Calculated properties

Gd6IrO12 in R-3 / r2SCAN / net magnetization 0.00 μB per atom
MoZnAl2 in I4/mmm / r2SCAN / interband ε_2 at 0.5 eV 3.1 / interband ε_2 at 0.75 eV 4.8 / interband ε_2 at 1 eV 7.8 / interband ε_2 at 1.25 eV 8.5 / interband ε_2 at 1.5 eV 8.8 / interband ε_2 at 2 eV 12
Fe2MoAl in Fm-3m / r2SCAN / mean Fe Bader volume 14.3 Å^3 / mean Mo Bader volume 15.8 Å^3 / mean Al Bader volume 7.5 Å^3
KSbO(OH)4 in P-1 / r2SCAN / volume per atom 10.7 Å3/atom